DFT results

SevenNet-0 (machine-learned potential) predicts that ordered Pb2CdSe2.5S0.5 in C2/m, monoclinic (remark: doubtful: the cell and its end members may not have kept one structure) has a formation energy referenced to the Immm phases of Pb2CdS3 and Pb2CdSe3 of 1.809 meV per atom. r²SCAN gives Pb4Cd2Se3S3 in C2 (remark: doubtful: the cell and its end members may not have kept one structure) a formation energy referenced to the Immm phases of Pb2CdS3 and Pb2CdSe3 of 6.255 meV per atom. HSE06 predicts that Pb2CdSeS2 in C2/c, monoclinic (remark: doubtful: it includes the strain energy of another functional's geometry) has a formation energy referenced to the Immm phases of Pb2CdS3 and Pb2CdSe3 of 1.965 meV per atom.